* MgPbPF in P4/nmm, No. 129: r2SCAN+rVV10 volumetric mass density 6.000 g/cm^3, mean nearest-neighbour distance 2.549 Å, unit cell dimension a 4.169 Å, unit-cell edge length c 8.965 Å, average Pb-site bond length (4 nearest neighbors) 2.532 Å
* Li2TaBiO6 in R3: PBEsol (remark: without LO-TO splitting) highest-frequency Γ mode without LO–TO splitting 771 1/cm
* 1T-HfSe2 in P-3m1, No. 164: HSE06+D3 V/N 25.5 Å3/atom
* Cd2AgSc in Fm-3m, No. 225: r2SCAN lowest ω_opt(Γ) (< 0 if imaginary) 105.8 1/cm
* In2Ga3P4As in Cm, +2% uniaxial strain along [100]: MACE-MPA-0 (machine-learned potential) V/N 23.9 Å3/atom
* C2Cl4N3P in Cmcm, No. 63, at 1.5 GPa: rVV10 (remark: doubtful) average electron effective mass 2.86 m_0
* KPuCO5 in P63/mmc: HSE06 net spin moment 0.38 μB/atom
* BaNa2SiSe4 in I-42m, No. 121: HSE06 V/N 28.2 Å3/atom
* MgCaPH in R-3m, No. 166, biaxially strained by -1% in the (0001) plane: HSE06 unit cell dimension a 4.154 Å, unit-cell edge length c 29.37 Å, volumetric mass density 2.188 g/cm^3, mean nearest-neighbour distance 2.255 Å, shortest P–neighbor distance in the first coordination shell 2.495 Å, longest center-to-vertex distance in the P coordination polyhedron 2.495 Å
* AgK5As2 in R-3m, No. 166, cell parameters taken from Rb5AgAs2: HSE06 theoretical energy band gap 0.79 eV
* ordered RbTe0.75Se0.25 in Pm, No. 6, biaxially strained by -1.5% in the (001) plane: rMS-RPBEl directionally averaged hole effective mass (harmonic mean) 0.718 m_0
* CuClI in P1, No. 1, P1 atomic arrangement with 50% mixed pairs: TM density of electronic states g(E) within roughly 0.4 eV on either side of the Fermi level 0.527 states/eV per atom
* NbNiGe2 in P4/nmm, No. 129, spin-polarized, FM: PBEsol density of electronic states g(E) within roughly 0.4 eV on either side of the Fermi level 0.597 states/eV per atom, DOS spin polarization near E_F -6.39 %, maximum spin magnetic moment on a single atom 0.239 μ_B
* ZnHg2CdTe4 in R3m, No. 160: HSE06 theoretical energy band gap 0.68 eV
* SnSi5C6 in R3, -3% uniaxial strain along [0001]: r2SCAN average electron effective mass 0.33 m_0
* SrCaAu2Ga2 in P-3m1, -3% uniaxial strain along [0001]: LDA theoretical energy band gap 0.00 eV